First-principles data

PBEsol ΔSCF on HSE06 geometries predicts that an O atom (bonded to 2 Zr at 2.05 to 2.15 Å and 1 Hf at 2.21 Å; 1.5 Å from the defect's centre; 3.2 Å into the amorphous Hf0.5Zr0.5O2 from the interface) at an O vacancy (charge +2; 2.7 Å into the amorphous Hf0.5Zr0.5O2 from the interface) in a stack of non-crystalline Hf<sub>0.5</sub>Zr<sub>0.5</sub>O<sub>2</sub> layer over a non-crystalline SiO<sub>2</sub> underlayer (remark: atoms' shifts narrowly missed their lab check; one small model of the interface; includes a wider rearrangement of the stack; atoms move off their sites) has an O 1s CLS vs. the same atom with the defect absent of 0.39 eV, an O 1s chemical shift due to initial-state effects, relative to the same atom in the defect-free system of 0.49 eV and an O 1s chemical shift due to final-state effects, relative to the same atom in the defect-free system of -0.10 eV.
HSE06 ΔSCF on r2SCAN geometries predicts that an O atom (neighbours Ga at 1.86 Å (which has 3 O), Zn at 1.99 Å (4 O), In at 2.09 Å (5 O); 2.78 Å from the defect) at an O vacancy (charge 0; the missing O was bonded to 2 Ga and 1 Zn; nearest metals Ga at 1.3 Å, Ga at 1.5 Å, Zn at 3.1 Å, Ga at 3.9 Å and In at 3.9 Å) in amorphous InGaZnO4 of low density (5.24 g/cm³) (remark: not checked against measurements; a learned potential made the glass) has an O 1s core-level binding energy shift relative to the O average in the defect-free film of -0.51 eV.
r2SCAN ΔSCF on HSE06 geometries gives an O atom (bonded to 1 Si at 1.60 Å and 1 Zr at 2.00 Å with an angle of 102°; 2.3 Å from the defect's centre; 1.4 Å into the amorphous SiO2 from the interface) at interstitial H (charge -1; 2.5 Å into the amorphous SiO2 from the interface) in a stack of amorphous ZrO2 on amorphous SiO2 (remark: atoms' shifts narrowly missed their lab check; one small model of the interface; includes this model's interface dipole) an O 1s chemical shift from the average binding energy in the bulk-like region of the amorphous ZrO<sub>2</sub> in the absence of the defect of -0.09 eV.
LAK ΔSCF on r2SCAN geometries predicts that an O atom (neighbours Ga at 1.90 Å (which has 4 O), Zn at 1.92 Å (4 O), Ga at 1.95 Å (5 O), Zn at 2.40 Å (4 O); 2.44 Å from the defect) at interstitial H (charge -1; as H on metal; nearest metals Ga at 1.7 Å, Zn at 1.9 Å, Zn at 2.6 Å, Ga at 3.1 Å and Ga at 3.3 Å) in In-Ga-Zn oxide (amorphous, 1:4:1 metal atomic ratio) (remark: not checked against measurements; a learned potential made the glass; usually not the lowest form at this charge; without the cell's charged background, about 0.2 eV higher per unit of positive charge) has an O 1s core-level binding energy shift relative to the O average in the defect-free film of -0.52 eV.